## PtHfSi (space group F-43m, cubic), neutral vacant silicon site (VSi), 24-atom supercell, elemental reference states
PET-OMAD-S+D3(BJ) (machine-learned potential) results
defect formation enthalpy ΔH_f: 4.37 eV

## (0001) ordered Zr0.25Ti0.75 surface (space group P6_3/mmc, hexagonal), film thickness 4.7 Å
EAM (force field) results
surface energy: 1.38 J m-2